## bare Ir(111) surface, ordered monolayer of the carboxylic acid C8H8O2 (R-COOH → RCOO* + ½ H2, R = benzyl), 4.49 molecules per nm², 2 per cell
r2SCAN+rVV10 on rev-vdW-DF2 geometries results
remark: not checked against measurements; a thicker slab probably binds a little more strongly
average reaction energy per adsorbate (uncoated surface and gas as reference, negative = favourable): -1.37 eV

## bare Ag(111) surface, ordered monolayer of the phosphonic acid C6H6F9O3P (R-PO(OH)2 → RPO3H* + ½ H2, R = 1H,1H,2H,2H-perfluorohexyl), 2.32 molecules per nm², 1 per cell
BEEF-vdW on rev-vdW-DF2 geometries results
remark: not checked against measurements
average reaction energy per adsorbate (uncoated surface and gas as reference, negative = favourable): -1.19 eV
work function Φ of the uncoated substrate: 4.65 eV

## pristine (110) surface of rutile SnO<sub>2</sub>, ordered monolayer of the carboxylic acid C13H10O2 (R-COOH → RCOO* + H*, R = biphenyl-4-yl, H* on a surface anion), 3.11 molecules per nm², 2 per cell
optB88-vdW on rev-vdW-DF2 geometries results
remark: not checked against measurements; sensitive to the slab's thickness
average reaction energy per adsorbate (uncoated surface and gas as reference, negative = favourable): -3.13 eV

## bare tetragonal W<sub>2</sub>N(001), of the β-Mo<sub>2</sub>N type, ordered monolayer of the thiol C12H26S (R-SH → RS* + ½ H2, R = dodecyl), 5.46 molecules per nm², 1 per cell
r2SCAN+rVV10 on rev-vdW-DF2 geometries results
remark: not checked against measurements; the uncoated surface has a lower, rebuilt form
average reaction energy per adsorbate (uncoated surface and gas as reference, negative = favourable): -3.35 eV

## bare Al(111), ordered monolayer of the carboxylic acid C7H5F9O2 (R-COOH → RCOO* + ½ H2, R = 1H,1H,2H,2H-perfluorohexyl), 3.63 molecules per nm², 1 per cell
BEEF-vdW on rev-vdW-DF2 geometries results
remark: not checked against measurements; a thicker slab binds a little more weakly
average reaction energy per adsorbate (uncoated surface and gas as reference, negative = favourable): -2.19 eV

## bare tetragonal SrTiO3(001), TiO2-ended, ordered monolayer of the alcohol C8H18O (R-OH → RO* + H*, R = octyl, H* on a surface anion), 3.3 molecules per nm², 1 per cell
rev-vdW-DF2 results
remark: not checked against measurements
average reaction energy per adsorbate (uncoated surface and gas as reference, negative = favourable): -2.00 eV
grafting energy per unit area from the vapour onto the ungrafted surface (negative = favourable): -6.6 eV/nm²

## bare RuO2(110), ordered monolayer of the carboxylic acid C7H6O2 (R-COOH → RCOO* + H*, R = phenyl, H* on a surface anion), 5.1 molecules per nm², 2 per cell
optB88-vdW on rev-vdW-DF2 geometries results
remark: not checked against measurements; r2SCAN+rVV10's magnetism here may be an artefact; not every molecule is bonded to the surface; protons moved, so the layer isn't quite the equation's product; without spin, though the layer may be magnetic
average reaction energy per adsorbate (uncoated surface and gas as reference, negative = favourable): -2.34 eV

## bare (110)-oriented RuAl surface, ordered monolayer of the alcohol C18H38O (R-OH → RO* + ½ H2, R = octadecyl), 3.19 molecules per nm², 2 per cell
r2SCAN+rVV10 on rev-vdW-DF2 geometries results
remark: not checked against measurements; r2SCAN+rVV10's magnetism here may be an artefact
average reaction energy per adsorbate (uncoated surface and gas as reference, negative = favourable): -2.51 eV
work function Φ of the uncoated substrate: 4.82 eV

## bare Rh(111) surface, ordered monolayer of the amine C6H7N (R-NH2 → RNH2*, R = phenyl), 4.6 molecules per nm², 2 per cell
optB88-vdW on rev-vdW-DF2 geometries results
remark: not checked against measurements; not every molecule is bonded to the surface
average reaction energy per adsorbate (uncoated surface and gas as reference, negative = favourable): -1.26 eV

## bare Pt(111) surface, ordered monolayer of the phosphonic acid C12H27O3P (R-PO(OH)2 → RPO3H* + ½ H2, R = dodecyl), 4.28 molecules per nm², 2 per cell
optB88-vdW on rev-vdW-DF2 geometries results
remark: not checked against measurements
average reaction energy per adsorbate (uncoated surface and gas as reference, negative = favourable): -2.20 eV

## bare Co(0001) surface, ordered monolayer of the carboxylic acid C12H25NO2 (R-COOH → RCOO* + ½ H2, R = 11-aminoundecyl), 4.76 molecules per nm², 1 per cell
r2SCAN+rVV10 on rev-vdW-DF2 geometries results
remark: not checked against measurements
average reaction energy per adsorbate (uncoated surface and gas as reference, negative = favourable): -2.10 eV
work function Φ of the uncoated substrate: 5.12 eV

## clean wz-ZnO(10-10) surface, ordered monolayer of the amine C18H39N (R-NH2 → RNH2*, R = octadecyl), 4.47 molecules per nm², 3 per cell
optB88-vdW on rev-vdW-DF2 geometries results
remark: not checked against measurements
average reaction energy per adsorbate (uncoated surface and gas as reference, negative = favourable): -3.43 eV

## bare W(110), ordered monolayer of the carboxylic acid C8H8O2 (R-COOH → RCOO* + ½ H2, R = benzyl), 3.54 molecules per nm², 1 per cell
BEEF-vdW on rev-vdW-DF2 geometries results
remark: not checked against measurements
average reaction energy per adsorbate (uncoated surface and gas as reference, negative = favourable): -2.20 eV
work function Φ of the uncoated substrate: 5.05 eV

## bare CoSi2(111), ending in a Si-Co-Si trilayer, ordered monolayer of the thiol C8H18S (R-SH → RS* + ½ H2, R = octyl), 3.28 molecules per nm², 2 per cell
BEEF-vdW on rev-vdW-DF2 geometries results
remark: not checked against measurements
average reaction energy per adsorbate (uncoated surface and gas as reference, negative = favourable): -1.63 eV
work function Φ of the uncoated substrate: 5.37 eV

## hydroxylated monoclinic ZrO2(-111), with 4.5 bridging OH per nm², ordered monolayer of the aminosilane C10H17NSi (O-H* + R-SiMe2(NMe2) → O-SiMe2R* + HNMe2, R = phenyl), 2.25 molecules per nm², 1 per cell
rev-vdW-DF2 results
remark: not checked against measurements
average reaction energy per adsorbate (uncoated surface and gas as reference, negative = favourable): -1.19 eV
grafting energy per unit area from the vapour onto the ungrafted surface (negative = favourable): -2.7 eV/nm²

## bare Ru(0001), ordered monolayer of the phosphonic acid C10H6F17O3P (R-PO(OH)2 → RPO3H* + ½ H2, R = 1H,1H,2H,2H-perfluorodecyl), 2.27 molecules per nm², 1 per cell
rev-vdW-DF2 results
remark: not checked against measurements
average reaction energy per adsorbate (uncoated surface and gas as reference, negative = favourable): -2.23 eV
grafting energy per unit area from the vapour onto the ungrafted surface (negative = favourable): -5.1 eV/nm²
work function Φ of the uncoated substrate: 5.34 eV

## bare (10-10)-oriented AlN surface, ordered monolayer of the carboxylic acid C13H26O2 (R-COOH → RCOO* + H*, R = dodecyl, H* on a surface anion), 4.32 molecules per nm², 2 per cell
r2SCAN+rVV10 on rev-vdW-DF2 geometries results
remark: not checked against measurements
average reaction energy per adsorbate (uncoated surface and gas as reference, negative = favourable): -5.09 eV

## pristine (110) surface of rutile GeO<sub>2</sub>, ordered monolayer of the thiol C6H6S (R-SH → RS* + H*, R = phenyl, H* on a surface anion), 2.8 molecules per nm², 1 per cell
optB88-vdW on rev-vdW-DF2 geometries results
remark: not checked against measurements; sensitive to the slab's thickness
average reaction energy per adsorbate (uncoated surface and gas as reference, negative = favourable): -1.91 eV

## bare Ni(111), ordered monolayer of the phosphonic acid C8H19O3P (R-PO(OH)2 → RPO3* + H2, R = octyl), 4.81 molecules per nm², 1 per cell
optB88-vdW on rev-vdW-DF2 geometries results
remark: not checked against measurements
average reaction energy per adsorbate (uncoated surface and gas as reference, negative = favourable): -1.71 eV

## pristine (110) surface of rutile TiO<sub>2</sub>, ordered monolayer of the carboxylic acid C12H25NO2 (R-COOH → RCOO* + H*, R = 11-aminoundecyl, H* on a surface anion), 2.61 molecules per nm², 1 per cell
r2SCAN+rVV10 on rev-vdW-DF2 geometries results
remark: not checked against measurements; sensitive to the slab's thickness
average reaction energy per adsorbate (uncoated surface and gas as reference, negative = favourable): -2.85 eV

## bare TiN(100), ordered monolayer of the alkyne C8H6 (R-C≡CH → RCC* + ½ H2, R = phenyl), 4.48 molecules per nm², 2 per cell
BEEF-vdW on rev-vdW-DF2 geometries results
remark: not checked against measurements
average reaction energy per adsorbate (uncoated surface and gas as reference, negative = favourable): -0.51 eV
work function Φ of the uncoated substrate: 3.14 eV

## bare (100)-oriented TiC surface, ordered monolayer of the thiol C6H6S (R-SH → RS* + ½ H2, R = phenyl), 4.29 molecules per nm², 2 per cell
rev-vdW-DF2 results
remark: not checked against measurements
average reaction energy per adsorbate (uncoated surface and gas as reference, negative = favourable): -0.96 eV
grafting energy per unit area from the vapour onto the ungrafted surface (negative = favourable): -4.1 eV/nm²
work function Φ of the uncoated substrate: 4.68 eV

## bare Mo(110) surface, ordered monolayer of the thiol C7H8S (R-SH → RS* + ½ H2, R = benzyl), 4.77 molecules per nm², 2 per cell
rev-vdW-DF2 results
remark: not checked against measurements
average reaction energy per adsorbate (uncoated surface and gas as reference, negative = favourable): -2.77 eV
grafting energy per unit area from the vapour onto the ungrafted surface (negative = favourable): -13.2 eV/nm²
work function Φ of the uncoated substrate: 4.85 eV

## bare (1-102) surface of α-Al<sub>2</sub>O<sub>3</sub>, ordered monolayer of the carboxylic acid C13H26O2 (R-COOH → RCOO* + H*, R = dodecyl, H* on a surface anion), 4.11 molecules per nm², 1 per cell
r2SCAN+rVV10 on rev-vdW-DF2 geometries results
remark: not checked against measurements
average reaction energy per adsorbate (uncoated surface and gas as reference, negative = favourable): -4.19 eV